Q: What does r2SCAN meta-GGA give for Hf$_2$Se$_3$ in C2/m, No. 12?
A: The average atomic basin volume of hafnium from Bader analysis is 13.9 Å^3 and the average atomic basin volume of selenium from Bader analysis is 28.2 Å^3.

Q: What does r2SCAN+rVV10 give for C18H26MgN8O10S2 in P-1?
A: The EFG tensor eigenvalue V$_{zz}$ for Mg is -0.62 ×10²¹ V/m², the asymmetry parameter of the electric field gradient at Mg is 0.94, the magnitude of e²qQ/h at the Mg site is 2.97 MHz, the highest nuclear quadrupole resonance frequency of magnesium is 0.792 MHz, the EFG tensor eigenvalue V$_{zz}$ for S is -23.8 ×10²¹ V/m² and the asymmetry parameter of the electric field gradient at S is 0.86.

Q: What does r2SCAN+rVV10 give for C17H19NO2 in P-1?
A: The energy above the ground-state hull is 185 meV/atom, the cohesive energy per atom is 4.89 eV per atom and the ρ is 1.28 g/cm3.

Q: What does r2SCAN+rVV10 give for Sr$_3$CaPo$_4$ in Cmmm, No. 65?
A: The average atomic basin volume of strontium from Bader analysis is 21.1 Å^3, the average atomic basin volume of calcium from Bader analysis is 16.0 Å^3 and the average atomic basin volume of polonium from Bader analysis is 56.6 Å^3.

Q: What does r2SCAN meta-GGA give for YScMg in Cmcm, No. 63?
A: The shortest Sc–Mg distance is 3.16 Å and the shortest Y–Mg distance is 3.27 Å.

Task: estimate the HSE06+SOC result for copper germanium selenide in Cc, No. 9.
Answer: smallest principal electron effective mass 0.075 m_e, conduction-band effective mass along the heaviest axis 0.11 m_e, density-of-states mass of conduction electrons 0.087 m_e, conduction-band effective DOS at 300 K 6.4e+17 cm^-3, hole mass 0.39 m_e and hole effective mass along the lightest direction 0.16 m_e
As measured, Cu2GeSe3 (Imm2) has a hole mass of 0.4 m_e.

Q: What does r2SCAN shifted to the HSE06 gap give for Li2PbPuS4 in P2/m?
A: The computed absorption onset energy minus bandgap is 0.18 eV, the direct optical absorption onset E$_{onset}$ at 10 μm⁻¹ is 2.77 eV, the direct absorption coefficient at 589 nm is 6.9 per μm and the photovoltaic efficiency limit of a 0.5 μm film from direct optical transitions is 19.1 %.

Q: What does r2SCAN meta-GGA give for BaGa4Sb2O12 in I4/m?
A: The shortest Ga–O distance is 1.92 Å, the shortest Sb–O distance is 1.95 Å and the shortest Ba–O distance is 2.76 Å.

Task: estimate the r2SCAN+U result for CaMn3O(PO4)3 in P21/m.
Answer: shortest P–O distance 1.50 Å, shortest Mn–O distance 1.89 Å and shortest Ca–O distance 2.29 Å

Task: estimate the r2SCAN+SOC result for Tl$_3$Ba$_2$PaS$_6$ in C2/m, No. 12.
Answer: valence-band spin splitting 0.00 meV, k-linear spin-splitting coefficient of the valence band 0.00 eV Å, spin-splitting energy ΔE (CB) 0.00 meV and k-linear conduction-band spin-splitting coefficient 0.00 eV Å

Task: estimate the r2SCAN meta-GGA result for Ru$_2$AlSn in P4/mmm, No. 123.
Answer: ε″ (interband, 3 eV) 12 and ε″ (interband, 5 eV) 5.2

Task: estimate the HSE06 hybrid DFT result for MgInAs in R$\bar{3}$m, No. 166.
Answer: computed band gap including spin-orbit coupling 0.00 eV

Q: What does r2SCAN meta-GGA give for HfNbGe$_2$Sb$_2$ in P4mm, No. 99?
A: The real part of the dielectric function at 633 nm is 20 and the imaginary permittivity ε″ at 633 nm is 20.

Q: What does r2SCAN meta-GGA give for LiAc2SbS6 in P21/c?
A: The number of electrons in occupied 3p states per S atom is 4.7 and the occupied S 3p band center relative to the valence band maximum is -1.63 eV.

Task: estimate the r2SCAN+rVV10 result for SrLa$_2$Te$_4$ in Cmcm, No. 63.
Answer: computed smallest direct gap 1.32 eV and computed band gap including spin-orbit coupling 0.90 eV

Q: What does r2SCAN meta-GGA give for Au$_2$InAl in R$\bar{3}$m, No. 166?
A: The heat of formation is -0.23 eV per atom.